When Fe$_4$Ni$_2$AlGa (P$\bar{4}$m2, tetragonal) (superlattice with 1/1 periodicity) is calculated with TPSS, the D(E) averaged from about 0.4 eV below to about 0.4 eV above E$_F$ is 0.578 states/eV per atom, the spin polarization P close to the Fermi level is -15.96 % and the largest local spin magnetic moment μ$_{spin}$ is 2.635 μB.
When Fe$_2$GaGe (Fm$\bar{3}$m, cubic) is calculated with DFT (LDA), the D(E) averaged from about 0.4 eV below to about 0.4 eV above E$_F$ is 1.015 states/eV per atom and the largest local spin magnetic moment μ$_{spin}$ is 0.018 μB.
We ran MGGAC on ZrIr$_2$Si (Cmcm, orthorhombic) and found that its D(E) averaged from about 0.4 eV below to about 0.4 eV above E$_F$ is 0.540 states/eV per atom.
We ran DFT-PBEsol on Y$_8$ON (P$\bar{1}$, triclinic) (superlattice with 2/2 periodicity) and found that its D(E) averaged from about 0.4 eV below to about 0.4 eV above E$_F$ is 1.237 states/eV per atom.
When ZrScAl (P3m1, trigonal) (superlattice with 2/2 periodicity) is calculated with DFT-PBEsol, the D(E) averaged from about 0.4 eV below to about 0.4 eV above E$_F$ is 1.095 states/eV per atom.
When α-Ti (P63/mmc) is calculated with revTPSS, the D(E) averaged from about 0.4 eV below to about 0.4 eV above E$_F$ is 1.296 states/eV per atom.
We ran MVS on TaNbPd2 (Pmma) (1 + 1 superlattice) and found that its D(E) averaged from about 0.4 eV below to about 0.4 eV above E$_F$ is 0.674 states/eV per atom.
We ran DFT-PBEsol on Ir$_2$GaGe (P2$_1$/c, monoclinic) (superlattice with 2/2 periodicity) and found that its D(E) averaged from about 0.4 eV below to about 0.4 eV above E$_F$ is 0.312 states/eV per atom.
We ran r2SCAN+rVV10 on NbTaCo$_3$Ir (R3m, rhombohedral) and found that its D(E) averaged from about 0.4 eV below to about 0.4 eV above E$_F$ is 0.928 states/eV per atom, its spin polarization P close to the Fermi level is -17.72 % and its largest local spin magnetic moment μ$_{spin}$ is 1.687 μB.
We ran HISS on ZrNbMo$_2$SiGe (P2$_1$, monoclinic) (superlattice with 2/2 periodicity) and found that its D(E) averaged from about 0.4 eV below to about 0.4 eV above E$_F$ is 0.419 states/eV per atom.
We ran optB88-vdW on Ca$_4$Pt$_4$AlCd (Pmmm, orthorhombic) (superlattice with 1/1 periodicity) and found that its D(E) averaged from about 0.4 eV below to about 0.4 eV above E$_F$ is 0.391 states/eV per atom.
When MoNi$_3$ (P6$_3$/mmc, hexagonal) is calculated with DFT-r2SCAN, the D(E) averaged from about 0.4 eV below to about 0.4 eV above E$_F$ is 1.020 states/eV per atom.
We ran r2SCAN+SOC on Hf2OsAl3 (P63/mmc) and found that its D(E) averaged from about 0.4 eV below to about 0.4 eV above E$_F$ is 0.554 states/eV per atom.
We ran rSCAN on Sc2Ti2GaGe (P4mm) (1 + 1 superlattice) and found that its D(E) averaged from about 0.4 eV below to about 0.4 eV above E$_F$ is 0.660 states/eV per atom, its spin polarization P close to the Fermi level is -3.04 % and its largest local spin magnetic moment μ$_{spin}$ is 0.769 μB.
When PtCu3 (R-3m) is calculated with DFT-r2SCAN, the D(E) averaged from about 0.4 eV below to about 0.4 eV above E$_F$ is 0.323 states/eV per atom.
We ran DFT-PBEsol on Zr$_8$Rh$_2$CuAg (Pmma, orthorhombic) (superlattice with 2/2 periodicity) and found that its D(E) averaged from about 0.4 eV below to about 0.4 eV above E$_F$ is 0.657 states/eV per atom.
When RuIrNi$_4$Al$_2$C (P4/mmm, tetragonal) (superlattice with 2/2 periodicity) is calculated with DFT-r2SCAN, the D(E) averaged from about 0.4 eV below to about 0.4 eV above E$_F$ is 0.609 states/eV per atom.
We ran OFR2 on MoP (P-6m2) and found that its D(E) averaged from about 0.4 eV below to about 0.4 eV above E$_F$ is 0.411 states/eV per atom.
We ran DFT-HSE06 on Ti$_6$AgAu (F4$_1$32, cubic) (superlattice with 2/2 periodicity) and found that its D(E) averaged from about 0.4 eV below to about 0.4 eV above E$_F$ is 0.677 states/eV per atom.
When TaAlSi (Pmn2$_1$, orthorhombic) (superlattice with 2/2 periodicity) is calculated with DFT-HSE06, the D(E) averaged from about 0.4 eV below to about 0.4 eV above E$_F$ is 0.227 states/eV per atom.
We ran mBEEF on EuZnGe (P63/mmc) and found that its D(E) averaged from about 0.4 eV below to about 0.4 eV above E$_F$ is 1.791 states/eV per atom, its spin polarization P close to the Fermi level is 96.25 % and its largest local spin magnetic moment μ$_{spin}$ is 6.680 μB.
We ran DFT (LDA) on TaNbNi$_3$ (P4mm, tetragonal) (superlattice with 1/1 periodicity) and found that its D(E) averaged from about 0.4 eV below to about 0.4 eV above E$_F$ is 0.613 states/eV per atom.
When IrPb$_2$ (Fm$\bar{3}$m, cubic) is calculated with AM05, the D(E) averaged from about 0.4 eV below to about 0.4 eV above E$_F$ is 0.456 states/eV per atom.
We ran DFT-HSE06 on Mg$_4$Co$_2$Zn$_3$Cd$_3$ (R$\bar{3}$m, rhombohedral) (superlattice with 1/1 periodicity) and found that its D(E) averaged from about 0.4 eV below to about 0.4 eV above E$_F$ is 0.237 states/eV per atom, its spin polarization P close to the Fermi level is -16.31 % and its largest local spin magnetic moment μ$_{spin}$ is 1.926 μB.